First-principles data

clean anatase TiO₂(101) surface, surface Ti atom (bonded to 5 O, and to O of the adsorbate; 0.7 Å below the adsorbate-free surface's top heavy atom) beside intact adsorbed CF3COOH, coverage 0.86 × 10¹⁴ cm⁻² | HSE06 ΔSCF on r2SCAN+rVV10 geometries (remark: its lab check passed, but had no case like this; its calibration, in a metal, may not carry over; less sure for a transition metal in a compound) | Ti 2p3/2 binding energy (referenced to the vacuum level of the adsorbate-free surface, calibrated to one measured line) 463.80 eV